DFT results

gaseous InF3(thf)⁺, doublet, rearranged, cation of: trifluoro(tetrahydrofuran)indium by ωB97X-D3(BJ) → minimum In-F distance 1.899 Å, distance between the indium and oxygen atoms 2.113 Å